{"formula": "2H-WSe2", "sg": "P63/mmc", "case": "Ni dopant on a W site, in the growth that favours it most", "xc": "r²SCAN+rVV10 with HSE06 band edges", "remark": "further charges may be stable", "energy of formation for net charge -4 with the electron chemical potential at the VBM [eV]": 7.92}